* TiWMoAl [F-43m], (110) surface, 4.4 Å film: hybrid DFT (HSE06) DOS near EF (about ±0.2 eV) 0.885 states/eV per atom
* Ti4SiBi2, thin (101)-oriented layer, film thickness ~9 Å, plane indexed on the ordered lattice: GAM DOS near EF (about ±0.2 eV) 1.258 states/eV per atom
* Ti4GaSn [P-6m2]: DFT (r2SCAN) DOS near EF (about ±0.2 eV) 0.908 states/eV per atom
* LaYInGa, thin (110)-oriented layer, ≈8-Å-thick layer: hybrid DFT (HSE06) DOS near EF (about ±0.2 eV) 0.901 states/eV per atom
* tetragonal Ti4PtZn [P4/mmm]: hybrid DFT (HSE06) DOS near EF (about ±0.2 eV) 0.463 states/eV per atom
* orthorhombic Nb5Ru6Pt [Immm], (001) surface plane, t_film = 6.3 Å: HISS DOS near EF (about ±0.2 eV) 0.512 states/eV per atom
* Fe5Ni6Ge, thin (001)-oriented layer, film thickness ~10 Å, plane indexed on the ordered lattice: hybrid DFT (HSE06) DOS near EF (about ±0.2 eV) 0.324 states/eV per atom, electron spin polarization in an energy window around EF -25.67 %, largest single-site spin moment (m_max) 3.400 Bohr magnetons
* hexagonal Co3Ni3Cu [P6_3/m], (10-10) surface plane, t_film = 11.3 Å: hybrid DFT (HSE06) (remark: doubtful: the cells may be in different spin or electronic states, so their differences needn't come from the stated change) DOS near EF (about ±0.2 eV) 0.210 states/eV per atom, electron spin polarization in an energy window around EF -5.17 %, largest single-site spin moment (m_max) 2.209 Bohr magnetons
* cubic RhSn2 [Fm-3m]: HSE12s DOS near EF (about ±0.2 eV) 0.311 states/eV per atom, mean Fermi velocity ⟨vF⟩ 10.34 10⁵ m/s
* hexagonal Sc3IrGa2Al3 [P-62m], (10-10) surface plane, t_film = 5.7 Å: DFT-PBEsol DOS near EF (about ±0.2 eV) 1.133 states/eV per atom
* tetragonal Sr2NiO3Cl [P4/nmm], (100) surface plane, t_film = 3.8 Å: DFT-PBEsol DOS near EF (about ±0.2 eV) 0.355 states/eV per atom, electron spin polarization in an energy window around EF 5.78 %, largest single-site spin moment (m_max) 0.731 Bohr magnetons
* PdAg8 [I4/mmm], (100) surface, 8.6 Å film: hybrid DFT (HSE06) DOS near EF (about ±0.2 eV) 0.270 states/eV per atom
* trigonal IrRhPd [P-3m1], (10-10) surface plane, t_film = 4.7 Å: DFT (r2SCAN) DOS near EF (about ±0.2 eV) 1.460 states/eV per atom
* hexagonal BaCa3Pd [P6_3/mmc], (10-10) surface plane, t_film = 7.0 Å: DFT (r2SCAN) (remark: doubtful) DOS near EF (about ±0.2 eV) 0.793 states/eV per atom
* AuSn2Sb [R-3m], (11-20) surface, 6.3 Å film: DFT (LDA) DOS near EF (about ±0.2 eV) 0.489 states/eV per atom
* LaY2In [I-4m2]: rMS-RPBEl DOS near EF (about ±0.2 eV) 1.243 states/eV per atom, mean Fermi velocity ⟨vF⟩ 2.534 10⁵ m/s
* PdAg3, thin (100)-oriented layer, t_film ≈ 12 Å, surface ∥ parent {0001}_hex: MS1 DOS near EF (about ±0.2 eV) 0.267 states/eV per atom
* rhombohedral Mg4NiAu2 [R-3m], (10-10) surface plane, t_film = 3.9 Å: HSEsol DOS near EF (about ±0.2 eV) 0.343 states/eV per atom
* tetragonal La2SbTe3 [P4/nmm], (100) surface plane, t_film = 4.4 Å: hybrid DFT (HSE06) DOS near EF (about ±0.2 eV) 0.392 states/eV per atom
* hexagonal IrCo [P-6m2], (11-20) surface plane, t_film = 5.3 Å: DFT-PBEsol DOS near EF (about ±0.2 eV) 1.396 states/eV per atom, electron spin polarization in an energy window around EF -18.10 %, largest single-site spin moment (m_max) 1.823 Bohr magnetons
* MgScZnIn [F-43m], (110) surface, 21.6 Å film: HISS (remark: doubtful) DOS near EF (about ±0.2 eV) 0.319 states/eV per atom
* tetragonal U2Ni2In [P4/mbm]: DFT (r2SCAN) DOS near EF (about ±0.2 eV) 1.333 states/eV per atom, electron spin polarization in an energy window around EF 39.72 %, largest single-site spin moment (m_max) 2.007 Bohr magnetons
* Ti4FeNi [Cmmm], (010) surface, 14.3 Å film: hybrid DFT (HSE06) DOS near EF (about ±0.2 eV) 0.464 states/eV per atom, electron spin polarization in an energy window around EF 25.16 %, largest single-site spin moment (m_max) 1.760 Bohr magnetons
* hexagonal Y2Rh3Si [P6_3/mmc], (10-10) surface plane, t_film = 4.7 Å: DFT (r2SCAN) DOS near EF (about ±0.2 eV) 0.824 states/eV per atom